DFT results

We ran r2SCAN meta-GGA on Fe₂Bi₃SbF₁₆ (Cm, #8) (remark: doubtful) and found that its directional harmonic mean hole mass ⟨1/mh*⟩⁻¹ is 8.837 m₀.

We ran DD-r²SCANH on a V_O× center (site 1 of 2) in CsRbLa₂O₄ (P-6m2, #187) (32-site supercell) and found that its computed largest spacing between adjacent energy levels near the Fermi level is 3.831 eV, its computed occupied-unoccupied gap is 1.329 eV, its total spin moment ms of the cell is 0.000 μB and its largest local magnetic moment (spin contribution) is 0.001 μB.

When RuPtNi2Al4 (P4mm) is calculated with HISS, the DOS near EF (about ±0.4 eV) is 0.248 states/eV per atom.

When a Hᵢ× center in Engel's salt (KMgH₉C₂O₁₀) (46-site supercell) is calculated with DFT (PBEsol) (remark: doubtful), the largest local magnetic moment (spin contribution) is 0.654 μB.

When the (010) surface of IrPTe (Pmn21) (9.8 Å film) is calculated with r²SCAN+rVV10 (remark: doubtful: it includes the strain energy of another functional's geometry), the surface energy σ is 1.56 J/m2.

When ordered CdSe₀.₅Te₀.₅ (Pmc2₁, #26) is calculated with vdW-DF3-opt1 (remark: doubtful: it includes the strain energy of another functional's geometry), the formation energy is -0.47 eV atom⁻¹.

We ran DFT-LDA on Y2Cr2CoAl (C2/m) (remark: doubtful: it includes the strain energy of another functional's geometry) and found that its energy relative to the composition-weighted average of Y₂Cr₃Al and Y₂Co₃Al in their R-3m forms is 7.248 meV per atom.

When a neutral Pd vacancy in PdAu2Zn2 (R-3m) (35-atom cell) is calculated with r²SCAN+SOC, the DOS near EF (about ±0.4 eV) is 0.247 states/eV per atom.

We ran r2SCAN meta-GGA on Ir₃Co₄Pt (P4mm, #99) and found that its DOS near EF (about ±0.2 eV) is 1.128 states/eV per atom, its degree of spin polarisation around EF is -19.22 % and its largest local magnetic moment (spin contribution) is 2.094 μB.

We ran r2SCAN meta-GGA on NiCu₂Al₃ (P4/mmm, #123) and found that its volume is 12.5 Å3/atom.

When ScHf₃Pt₁₂ (P4/mmm, #123) is calculated with DFT (PBEsol), the DOS near EF (about ±0.4 eV) is 0.298 states/eV per atom.

We ran MS1 on an Alᵢ× center in CsH₄AlO₂F₄ (C2/c, #15) (24-site supercell) and found that its total spin moment ms of the cell is 1 μB.

We ran DFT (PBEsol) on Ta₄ZnC₂P (P-6m2, #187) and found that its DOS near EF (about ±0.4 eV) is 0.311 states/eV per atom.

When CaScAu₄ (P4/mmm, #123) is calculated with SevenNet-l3i5 (machine-learned potential), the volume is 20.2 Å3/atom.

When the (010) face of Pb₄SnSe₂Te₃ (C2/m, #12) (4.4 Å thick) is calculated with HISS, the electron affinity (EA) is 3.40 eV.

When a neutral Ir-on-Cr antisite in Ti2CrIr (P4/mmm) (32-atom cell) is calculated with r2SCAN meta-GGA, the average displacement of first-nearest-neighbor atoms away from the defect site is 0.034 angstrom and the maximum host-atom displacement is 0.034 angstrom.

When IrPdSi₂ (P2₁/m, #11) is calculated with OFR2, the DOS near EF (about ±0.2 eV) is 0.232 states/eV per atom.

When the (001) face of CeGaO₃ (Pnma, #62) (8.1 Å thick) is calculated with DFT (PBEsol), the vacuum work function is 3.38 eV.

We ran HSE06 hybrid DFT on BaCaPt₃Cu (R3m, #160) and found that its computed band gap is 0.00 eV.

We ran GAM on a Sn_Ge center in Sc₄GeN₃ (P6₃/mmc, #194) (Sn doping level: 16.7%) and found that its DOS near EF (about ±0.4 eV) is 0.210 states/eV per atom.

We ran optB88-vdW on Pb substituting for Mo (next to 2 V and 6 W) in VW5Mo6 (Immm) (1 in 12) (remark: doubtful: it includes the strain energy of another functional's geometry) and found that its substitution energy is 3.39 eV.

When Ba2Sr2HfTiS8 (Amm2) is calculated with MS-PBEl (remark: doubtful), the CBM effective mass is 0.27 m₀.

When Ga substituting for Si in MoIrSi (Pnma) (1 in 8) is calculated with DFT-LDA (remark: doubtful: it includes the strain energy of another functional's geometry), the substitution energy is 1.57 eV.

When Hg₈Zn₄Se₆TeS₅ (Cm, #8) is calculated with r2SCAN meta-GGA, the formation energy is -0.39 eV atom⁻¹.

We ran DFT (PBEsol) on the (100) face of HfCoPt₂ (I4/mmm, #139) (7.8 Å thick) and found that its magnetic moment is 0.31 μB/atom.

We ran r2SCAN meta-GGA on the (10-10) face of K₂AlF₆ (P-3m1, #164) (9.7 Å thick) and found that its surface energy σ is 0.27 J/m2.

When a Ca_Ag× center in Ca₂Ag (Pnma, #62) (Ca-rich limit, 24-atom supercell) is calculated with optPBE-vdW (remark: doubtful: it includes the strain energy of another functional's geometry), the ΔEf is 0.89 eV.

When a Scᵢ× center in Fr₂ScInCl₆ (Fm-3m, #225) (30-site supercell) is calculated with SCAN+rVV10, the total spin moment ms of the cell is 3 μB and the largest local magnetic moment (spin contribution) is 0.997 μB.

When MgCd3HgSeTe4 (P1) is calculated with GLLB-SC, the directional harmonic mean hole mass ⟨1/mh*⟩⁻¹ is 0.245 m₀.

We ran r2SCAN meta-GGA on the (11-20) face of Pt₃Ag (R-3m, #166) (4.1 Å thick) and found that its vacuum work function is 4.99 eV.

When the (100) face of CsRbSb₂S₄ (C2, #5) (19.7 Å thick) is calculated with HSE06 hybrid DFT, the computed band gap is 2.57 eV.

We ran DFT (PBEsol) on the (110) face of CoPd₃Ni₃ (Imm2, #44) (10.6 Å thick) and found that its magnetic moment is 0.74 μB/atom.